First-principles data

Within scalar-relativistic r2SCAN, a two-atom system of uncharged H and Pt in free space (lowest electronic state found, positive if the Pt end is positive) is found to have a dipole moment (0.7 Å apart) of 0.58 D, a dipole moment (0.8 Å apart) of 0.66 D, a dipole moment (0.9 Å apart) of 0.75 D, a dipole moment (1 Å apart) of 0.83 D, a dipole moment (1.1 Å apart) of 0.91 D and a dipole moment (1.2 Å apart) of 0.97 D.